a-SiO<sub>2</sub> with 4.1 F/nm², reaction MoOCl4 → MoOCl4* (with its Mo=O added across a bond of the surface's Si, which opens), 1.45 nm² cell by r2SCAN+rVV10 (remark: one patch of a glass that a learned potential made; the slab has a lower form) → Bader partial charge on the reacting Si atom in the transition-state structure 3.35 e, Bader partial charge on the reacting Mo atom in the transition-state structure 2.54 e
a-Si<sub>3</sub>N<sub>4</sub> slab terminated by NH<sub>2</sub> (4.3 nm⁻²) and NH (4.3 nm⁻²), reaction C11H19O2* + H2O → Hthd + OH* at a full inhibitor layer of 2,2,6,6-tetramethyl-3,5-heptanedione (enol) (bound by Hthd + NH2* → C11H19O2* + NH3; 1.7 per nm²), 1.16 nm² cell by r2SCAN+rVV10 (remark: one patch of a glass that a learned potential made; the slab has a lower form) → Bader partial charge on the reacting Si atom in the transition-state structure 3.17 e, Bader partial charge on the reacting H atom in the transition-state structure 0.66 e